Calculated properties

PET-OMat-S (machine-learned potential) predicts that a 2D form of ZnCaCl4 has an average two-dimensional elastic modulus E_2D of 25.37 N/m. LDA gives ZrVSi2 [Pmn21] (+5.4% shear strain between [001] and [010]) a D(E) averaged from about 0.2 eV below to about 0.2 eV above E_F of 0.658 states/eV per atom, an E_strain of 14.02 meV per atom and a τ of 5.633 GPa. PET-OMat-S (machine-learned potential) predicts that HfTi2N3 [Immm] has a volume of 10.4 Å^3/atom. LAK gives AgHf [P4/nmm] a volume of 20.5 Å^3/atom.